Calculated properties

compound & case & method & remark & Fermi-level-independent charge state in the band gap of amorphous InGa3Zn2O8 [e] \\
\hline
C_O near the a-Al2O3/a-InGa3Zn2O8 interface & within non-crystalline InGa3Zn2O8, 1.8 Å from interface no. 1 & HISS & one site in one model; shallow levels aren't counted; includes a wider rearrangement of the stack; its depth differs with its charge & 6 \\